Simulation summary

Be2MgAs2 [P-3m1] was studied in DFT (r2SCAN), where its hole effective mass mh* in the (001) plane equals 0.47 m_0 and its hole eff. mass (c direction) equals 1.2 m_0. Within r²SCAN+rVV10, C18H20Cu2I2N2O4S2 [P-1] is found to have a bulk modulus of 18 GPa. Within DFT (r2SCAN), GaFe2Y [Pmma] is found to have a G of 54.8 GPa, an elastic modulus (E) of 136 GPa, a Poisson's coefficient ν of 0.24, a crystal density of 6.55 g/cc, a bulk modulus of 88.6 GPa and a universal anisotropy factor AU of 0.40. Hf3Ir2CuAl3 [P-62m] was studied in DFT (r2SCAN), where its Bader partial charge averaged over Hf sites equals 1.68 e, its Bader partial charge averaged over Ir sites equals -3.10 e, its Bader partial charge averaged over Cu sites equals -2.66 e and its Bader partial charge averaged over Al sites equals 1.28 e. Within r²SCAN+rVV10, C14H6Ag2N2NiO10 [P-1] is found to have an electron effective mass along an axis tilted 13 degrees from [110] of 2.2 m_0, an electron effective mass along an axis tilted 6 degrees from [10−1] of 5.7 m_0 and an electron effective mass along an axis tilted 27 degrees from [1−11] of 8.0 m_0. Within DFT (r2SCAN), La6Ru2RhPt [R3] is found to have an atomic volume of 29.5 Å^3/atom. Within r²SCAN+rVV10, BiPdSb [P4/nmm] is found to have a worst-axis ρ0λ of 23.9 ×10⁻¹⁶ Ω m². NpCrK2Se4 [P2/m] was studied in r²SCAN+rVV10, where its magnetic polarization J equals 0.38 T and its spin polarization P at the Fermi energy equals 100 %. Within r²SCAN+rVV10, C4H10N4O2 [C2/c] is found to have a ΔHf of -0.10 eV/atom. Al9Pt2Ca [I4_1/amd] was studied in DFT (r2SCAN), where its D(EF) with spin-orbit interaction equals 0.30 per eV per atom and its cohesive energy Ec including the spin-orbit interaction equals 4.26 eV/atom. SnAg2SrBr6 [R-3] was studied in r²SCAN+SOC, where its electronic band gap at the r2SCAN+SOC level equals 3.00 eV. Within r²SCAN+U shifted to the HSE06 gap, cobalt pyrophosphate (Co2P2O7) [P-1] is found to have a refractive index at 589 nm for light polarized at 21° to a of 1.73, a refractive index (589 nm, 25° from c) of 1.75 and a n(589 nm) at 22° from the b axis of 1.76. Ir3Mg2Ge [R-3m] was studied in DFT (r2SCAN), where its ⟨V_Bader⟩(Mg) equals 5.8 Å^3, its ⟨V_Bader⟩(Ir) equals 23.7 Å^3 and its ⟨V_Bader⟩(Ge) equals 13.6 Å^3. Mo2MnCsO8 [C2/m] was studied in hybrid DFT (HSE06), where its calculated smallest direct gap equals 3.15 eV. Within DFT (r2SCAN), LaYS3 [Pnma] is found to have a distance to the convex hull of 8 meV atom⁻¹, an E_coh per atom of 5.85 eV/atom and a crystal density of 4.58 g/cc. Ac2NdRb3S6 [C2/m] was studied in r²SCAN+rVV10, where its ΔHf equals -2.16 eV/atom.